Computed values

[DFT-r2SCAN] Mn₂Co₄Zn₂C (I4/mmm): bare Drude plasma energy = 3.54 eV, minimum unscreened ħω_p over polarizations = 3.15 eV, lowest plasmon frequency = 15.57 eV, α_s (opaque sample) = 43 %, luminous transmittance of a 10 nm thick film = 21 %, spectral width of the hyperbolic regime = 0.00 eV
[DFT-r2SCAN] Mg2Pd2Au3 (C2/m): bare Drude plasma energy = 6.29 eV, minimum unscreened ħω_p over polarizations = 5.76 eV, −ε_1/ε_2 at 633 nm = 0.61, α_s (opaque sample) = 31 %, luminous transmittance of a 10 nm thick film = 34 %, spectral width of the hyperbolic regime = 0.00 eV
[DFT-r2SCAN] Sc₂TaRu₅Si₂ (P4/mbm): bare Drude plasma energy = 2.52 eV, minimum unscreened ħω_p over polarizations = 2.09 eV, lowest plasmon frequency = 20.69 eV, α_s (opaque sample) = 51 %, luminous transmittance of a 10 nm thick film = 18 %, spectral width of the hyperbolic regime = 0.00 eV
[DFT-r2SCAN] CaRuPtGe₂ (I-4m2): bare Drude plasma energy = 4.11 eV, minimum unscreened ħω_p over polarizations = 3.76 eV, lowest plasmon frequency = 14.83 eV, α_s (opaque sample) = 50 %, luminous transmittance of a 10 nm thick film = 32 %, spectral width of the hyperbolic regime = 0.00 eV
[DFT-r2SCAN] VMnFe₄Si₂ (R-3m): bare Drude plasma energy = 1.93 eV, minimum unscreened ħω_p over polarizations = 1.25 eV, lowest plasmon frequency = 22.11 eV, α_s (opaque sample) = 45 %, luminous transmittance of a 10 nm thick film = 12 %, spectral width of the hyperbolic regime = 0.00 eV
[DFT-r2SCAN] CaIrSn₅ (P4/mmm): bare Drude plasma energy = 4.31 eV, lowest plasmon frequency = 14.27 eV, −ε_1/ε_2 at 633 nm = 0.10, α_s (opaque sample) = 37 %, luminous transmittance of a 10 nm thick film = 16 %, spectral width of the hyperbolic regime = 0.00 eV
[DFT-r2SCAN] Zr₅CS₅ (C2/m): bare Drude plasma energy = 3.90 eV, minimum unscreened ħω_p over polarizations = 1.32 eV, lowest plasmon frequency = 19.97 eV, −ε_1/ε_2 at 633 nm = 0.18, α_s (opaque sample) = 46 %, luminous transmittance of a 10 nm thick film = 42 %
[DFT-r2SCAN] DyRuAsO (P4/nmm): bare Drude plasma energy = 2.83 eV, minimum unscreened ħω_p over polarizations = 0.42 eV, lowest plasmon frequency = 17.03 eV, α_s (opaque sample) = 60 %, luminous transmittance of a 10 nm thick film = 25 %, spectral width of the hyperbolic regime = 0.35 eV
[DFT-r2SCAN] NdIrGe₂ (Immm): bare Drude plasma energy = 3.12 eV, minimum unscreened ħω_p over polarizations = 2.21 eV, lowest plasmon frequency = 16.68 eV, α_s (opaque sample) = 51 %, luminous transmittance of a 10 nm thick film = 30 %, spectral width of the hyperbolic regime = 0.00 eV
[DFT-r2SCAN] Mg₂Pd₄BiSb (R-3m): bare Drude plasma energy = 5.37 eV, lowest plasmon frequency = 15.44 eV, α_s (opaque sample) = 43 %, luminous transmittance of a 10 nm thick film = 25 %, spectral width of the hyperbolic regime = 0.00 eV, average interband dielectric loss factor ε″ over the 800–2500 nm band = 20
[DFT-r2SCAN] ZnAuO₂ (R-3m): bare Drude plasma energy = 4.92 eV, minimum unscreened ħω_p over polarizations = 4.01 eV, lowest plasmon frequency = 2.17 eV, energy width of the transparent range above the plasmon = 0.00 eV, −ε_1/ε_2 at 633 nm = 1.3, α_s (opaque sample) = 44 %
[DFT-r2SCAN] SrAg2Zn9 (R-3m): bare Drude plasma energy = 3.91 eV, minimum unscreened ħω_p over polarizations = 3.49 eV, lowest plasmon frequency = 11.36 eV, −ε_1/ε_2 at 633 nm = 0.24, α_s (opaque sample) = 32 %, luminous transmittance of a 10 nm thick film = 14 %
[DFT-r2SCAN] SrPt₂P₂ (P4/nmm): bare Drude plasma energy = 4.25 eV, minimum unscreened ħω_p over polarizations = 3.02 eV, lowest plasmon frequency = 17.20 eV, −ε_1/ε_2 at 633 nm = 0.40, α_s (opaque sample) = 45 %, luminous transmittance of a 10 nm thick film = 41 %
[DFT-r2SCAN] CaPd₈Al₄ (I4/mmm): bare Drude plasma energy = 4.52 eV, minimum unscreened ħω_p over polarizations = 4.43 eV, −ε_1/ε_2 at 633 nm = 0.56, α_s (opaque sample) = 35 %, luminous transmittance of a 10 nm thick film = 31 %, spectral width of the hyperbolic regime = 0.00 eV
[DFT-r2SCAN] Pd₃CuAu₄ (C2/m): bare Drude plasma energy = 6.22 eV, minimum unscreened ħω_p over polarizations = 5.87 eV, lowest plasmon frequency = 22.48 eV, −ε_1/ε_2 at 633 nm = 0.43, α_s (opaque sample) = 35 %, luminous transmittance of a 10 nm thick film = 29 %
[DFT-r2SCAN] BaCu₄SbP₂ (P4/mmm): bare Drude plasma energy = 4.10 eV, minimum unscreened ħω_p over polarizations = 2.81 eV, lowest plasmon frequency = 13.21 eV, −ε_1/ε_2 at 633 nm = 0.03, α_s (opaque sample) = 51 %, luminous transmittance of a 10 nm thick film = 50 %
[DFT-r2SCAN] Sc₃RuAl₂ (P4/mmm): bare Drude plasma energy = 3.70 eV, minimum unscreened ħω_p over polarizations = 3.64 eV, lowest plasmon frequency = 14.16 eV, α_s (opaque sample) = 47 %, luminous transmittance of a 10 nm thick film = 18 %, spectral width of the hyperbolic regime = 0.00 eV
[DFT-r2SCAN] MnCuAu (I4mm): bare Drude plasma energy = 6.74 eV, minimum unscreened ħω_p over polarizations = 6.35 eV, lowest plasmon frequency = 10.70 eV, −ε_1/ε_2 at 633 nm = 0.07, α_s (opaque sample) = 38 %, luminous transmittance of a 10 nm thick film = 36 %
[DFT-r2SCAN] Hf2CuSi2 (C2/m): bare Drude plasma energy = 3.56 eV, minimum unscreened ħω_p over polarizations = 3.22 eV, lowest plasmon frequency = 18.53 eV, α_s (opaque sample) = 48 %, luminous transmittance of a 10 nm thick film = 24 %, spectral width of the hyperbolic regime = 0.00 eV
[DFT-r2SCAN] Mg₅Zn (P4/mmm): bare Drude plasma energy = 8.13 eV, minimum unscreened ħω_p over polarizations = 8.06 eV, lowest plasmon frequency = 11.13 eV, −ε_1/ε_2 at 633 nm = 3.6, α_s (opaque sample) = 10 %, luminous transmittance of a 10 nm thick film = 23 %
[DFT-r2SCAN] Au₆In (P4/mmm): bare Drude plasma energy = 6.41 eV, minimum unscreened ħω_p over polarizations = 6.28 eV, −ε_1/ε_2 at 633 nm = 2.5, α_s (opaque sample) = 23 %, luminous transmittance of a 10 nm thick film = 43 %, spectral width of the hyperbolic regime = 0.00 eV
[DFT-r2SCAN] BaMg3Pb2 (C2/m): bare Drude plasma energy = 2.06 eV, minimum unscreened ħω_p over polarizations = 1.59 eV, lowest plasmon frequency = 10.29 eV, α_s (opaque sample) = 45 %, luminous transmittance of a 10 nm thick film = 19 %, spectral width of the hyperbolic regime = 0.00 eV
[DFT-r2SCAN] Sr₄Mg₃Ga₂ (C2/m): bare Drude plasma energy = 2.30 eV, minimum unscreened ħω_p over polarizations = 2.00 eV, lowest plasmon frequency = 9.88 eV, −ε_1/ε_2 at 633 nm = 0.67, α_s (opaque sample) = 36 %, luminous transmittance of a 10 nm thick film = 38 %
[DFT-r2SCAN] HfTiAsP (P-6m2): bare Drude plasma energy = 2.58 eV, minimum unscreened ħω_p over polarizations = 1.94 eV, lowest plasmon frequency = 19.70 eV, α_s (opaque sample) = 47 %, luminous transmittance of a 10 nm thick film = 25 %, spectral width of the hyperbolic regime = 0.00 eV
[DFT-r2SCAN] BaCaAu₂Zn₂ (P-3m1): bare Drude plasma energy = 4.54 eV, minimum unscreened ħω_p over polarizations = 2.18 eV, lowest plasmon frequency = 7.96 eV, −ε_1/ε_2 at 633 nm = 0.47, α_s (opaque sample) = 36 %, luminous transmittance of a 10 nm thick film = 33 %
[DFT-r2SCAN] Pd₈Si₂Bi (C2/m): bare Drude plasma energy = 4.85 eV, minimum unscreened ħω_p over polarizations = 4.13 eV, −ε_1/ε_2 at 633 nm = 0.26, α_s (opaque sample) = 37 %, luminous transmittance of a 10 nm thick film = 27 %, spectral width of the hyperbolic regime = 0.00 eV
[DFT-r2SCAN] Hf₂NiGa₃ (Cm): bare Drude plasma energy = 3.48 eV, minimum unscreened ħω_p over polarizations = 3.04 eV, lowest plasmon frequency = 16.25 eV, α_s (opaque sample) = 47 %, luminous transmittance of a 10 nm thick film = 26 %, spectral width of the hyperbolic regime = 0.00 eV
[DFT-r2SCAN] Ti₃SnB (P6₃/mmc): bare Drude plasma energy = 2.65 eV, minimum unscreened ħω_p over polarizations = 2.25 eV, lowest plasmon frequency = 17.61 eV, α_s (opaque sample) = 48 %, luminous transmittance of a 10 nm thick film = 32 %, spectral width of the hyperbolic regime = 0.00 eV
[DFT-r2SCAN] SrAu₁₀Sn (Pmmm): bare Drude plasma energy = 4.71 eV, minimum unscreened ħω_p over polarizations = 4.23 eV, −ε_1/ε_2 at 633 nm = 0.70, α_s (opaque sample) = 34 %, luminous transmittance of a 10 nm thick film = 34 %, spectral width of the hyperbolic regime = 0.00 eV
[DFT-r2SCAN] Ba₆Au₅Sb (Immm): bare Drude plasma energy = 2.77 eV, minimum unscreened ħω_p over polarizations = 2.44 eV, lowest plasmon frequency = 8.94 eV, −ε_1/ε_2 at 633 nm = 0.13, α_s (opaque sample) = 53 %, luminous transmittance of a 10 nm thick film = 46 %
[DFT-r2SCAN] Y3Pd4Si4 (Immm): bare Drude plasma energy = 3.05 eV, minimum unscreened ħω_p over polarizations = 2.66 eV, lowest plasmon frequency = 16.17 eV, α_s (opaque sample) = 52 %, luminous transmittance of a 10 nm thick film = 27 %, spectral width of the hyperbolic regime = 0.00 eV
[DFT-r2SCAN] BaNi₂Bi₂ (C2/m): bare Drude plasma energy = 3.33 eV, minimum unscreened ħω_p over polarizations = 2.76 eV, lowest plasmon frequency = 11.25 eV, α_s (opaque sample) = 52 %, luminous transmittance of a 10 nm thick film = 40 %, spectral width of the hyperbolic regime = 0.00 eV